Compound	Space group	System	Theory	Work function [eV]
Fe2Ni	Pnma	(001) surface, 11.3 Å film	BEEF-vdW	4.44
PtAu3	Pmmm	(110) surface, 7.0 Å film	r²SCAN	5.36
Cu$_{2}$Nb(101) surface	I4/mmm	10.5 Å thick film	BEEF-vdW	4.60
Al$_{2}$NiTi(11-20) surface	P3m1	8.4 Å thick film	vdW-DF-cx	3.65